Simulation summary

Mn₈O₁₇Rb₂ (space group C2/m, no. 12) | DFT (r2SCAN) | largest spin moment on one atom: 3.040 μB
Ag₂Li₇N₃ (space group R3̄m, no. 166), +5.4% [11̄00]/[0001] shear strain | DFT (PBE) | energy relative to the unstrained cell: 2.465 meV/atom | shear stress: 1.235 GPa
O₄SiSn (space group P2₁, no. 4), under biaxial strain of +1% in the (010) plane, other dimensions fixed | SevenNet-l3i5+D3(BJ) (machine-learned potential) | energy relative to the unstrained cell: 0.552 meV/atom | mean in-plane stress, positive in tension: 0.595 GPa
rhombohedral MoS₂ | rev-vdW-DF2 | calculated smallest direct gap: 1.735 eV
α-MoO₃ | r2SCAN+rVV10 | shear modulus (Hill average): 49.25 GPa | Young's modulus (Hill average): 116.4 GPa | Poisson's ratio (Hill average): 0.182
o-O₅P₂ | mBJ | calculated band gap: 7.09 eV [experiment: O5P2 (amorphous): optical gap = 8.6 eV (UV absorption edge)]
Cl₂N₂NiZn (space group Amm2, no. 38), external pressure of 2 GPa | rev-vdW-DF2 | lattice constant a: 3.406 Å | lattice constant b: 3.265 Å | lattice constant c: 15.72 Å | density: 4.235 g/cm³ | mean distance to the nearest neighbour: 1.984 Å | shortest distance from Cl to its first shell of neighbours: 1.972 Å
Ge₃Si₅ (space group C2/c, no. 15) | PW91 | hole mass (harmonic mean over directions): 0.162 m_e